Simulation summary

r2SCAN+rVV10 predicts that C13H9F2NO (P-1) has a shortest H–N bond length of 1.02 Å, a shortest C–H bond length of 1.08 Å, a shortest C–O bond length of 1.23 Å, a shortest C–F bond length of 1.35 Å and a closest C–C contact distance of 1.38 Å.

r2SCAN predicts that Rb2HfO2(OH)2 (C2/m) has a DOS effective mass md* of the conduction band of 0.46 m₀, an effective DOS Nc (T = 300 K) of 7.9e+18 cm⁻³, an energy separation between the two lowest conduction bands of 0.44 eV, a hole effective mass of 2.2 m₀, a density of states effective mass of holes of 6.9 m₀ and a NV (300 K) of 4.5e+20 cm⁻³.

r2SCAN+U+rVV10 gives VF4 (vanadium tetrafluoride) (Cmmm) a formation energy relative to the convex hull of 52 meV/atom and a mass per unit volume of 3.43 g cm⁻³. Experimentally, VF4 (hexagonal) has a density of 3.25 g/cm³ (X-ray density).

r2SCAN+rVV10 gives LaSnS (P4/nmm) a ρλ figure of merit along the worst transport axis of 93.0 ×10⁻¹⁶ Ω m².

r2SCAN+rVV10 predicts that Na3GaBr4 (Cmmm) has a main component Vzz of the EFG tensor at Ga of 0.22 ×10²¹ V/m², an asymmetry parameter of the electric field gradient at Ga of 0.35, a magnitude of the Ga quadrupole coupling constant of 0.928 MHz and a position of the highest-frequency peak in the gallium NQR spectrum of 0.473 MHz.

HSE06 gives CuCoBrCl3 (P1) a calculated energy gap of 2.18 eV.

r2SCAN gives SrZrN2 (I-42d) an enthalpy of formation of -1.48 eV atom⁻¹.

r2SCAN+rVV10 predicts that CsGaAsH (P3m1) has a valence-band separation Ev1 − Ev2 of 0.00 eV.